Compound, Symmetry, System, experimental value, Method, Result
Ba2ZrSnO6, Fm-3m, at 2 GPa, -, PET-OMat-S (machine-learned potential), volume 14.7 Å³ per atom
LiSrLaHf₃O₉, "P3m1, no. 156", -, -, PBE, volume 14.2 Å³ per atom
Ta, Fm-3m, -, Ta (Im-3m): density 16600 kg/m³ (at STP), PBEsol, density 16.50 g/cm³; mean distance to the nearest neighbour 2.953 Å; lattice constant a 4.176 Å; mean distance from the Ta site to its 12 nearest neighbours 2.953 Å
Mn₆InGeC₂, "P4/mmm, no. 123", -, -, MACE-MPA-0 (machine-learned potential), elastic constant C44 69.56 GPa
Hf₃ZrO₈, "Pm3̄m, no. 221", -, -, r²SCAN, theoretical band gap 3.97 eV
Mo2SSe3, -, sheet, -, PBEsol, mean electron mass 0.60 electron masses
WGeSi, "I4mm, no. 107", at 6 GPa, -, r²SCAN, lowest optical phonon at the zone centre (negative if imaginary) 195.8 cm⁻¹
Fe₂AuGe₂, "Pmma, no. 51", -, -, PBE, net moment 0.76 μB per atom